DFT results

binding of C4H4O5²⁻ to [In(H2O)6]³⁺ in water to give [In(C4H4O5)(H2O)3]⁺ and 3 H2O, ligand, in any protonation state: L-malate by r²SCAN-D4/SMD//B3LYP-D4 with no outer waters (remark: the same calculation in ωB97M-V/SMD missed its lab check; the method's mean absolute error on like measurements is 8.8 log units) => log10 of the complex formation constant at 25 °C 19.3